Simulation summary

Within DFT-r2SCAN, Ca₄IrSb in #15 is found to have a ρλ along the worst axis of 80.2 ×10⁻¹⁶ Ω m² and a degree of spin polarization of the current of 23 %.